First-principles data

Compound, Case, Method, Remark, Result
amorphous Al2O3 with 7.2 OH per nm², "reaction O-H* + MoO2Cl2 → O-MoO2Cl* + HCl at a full inhibitor layer of butylsilane (bound by SiH3(nBu) + H* → SiC4H11* + H2; 2.7 per nm²), 1.11 nm² cell", r2SCAN+rVV10, one patch of a glass that a learned potential made; the slab has a lower form, length of the reacting H–Cl bond in the transition-state structure 1.50 Å; length of the reacting Mo–O bond in the transition-state structure 2.26 Å; length of the reacting O–H bond in the transition-state structure 1.28 Å; length of the reacting Mo–Cl bond in the transition-state structure 2.96 Å
amorphous HfO₂ with 6.7 OH/nm², "reaction O-H* + ZrCl4 → O-ZrCl3* + HCl at a full inhibitor layer of aniline (bound by aniline + OH* → C6H6N* + H2O; 4.2 per nm²), less one molecule per cell,, lateral cell area: 1.19 nm²", r2SCAN+rVV10, one patch of a glass that a learned potential made, length of the reacting H–Cl bond in the transition-state structure 1.34 Å; reacting Zr-O distance at the transition state (shorter of two) 2.00 Å; max of the two reacting Zr-O distances at the TS 2.10 Å; length of the reacting O–H bond in the transition-state structure 1.80 Å; length of the reacting Zr–Cl bond in the transition-state structure 2.74 Å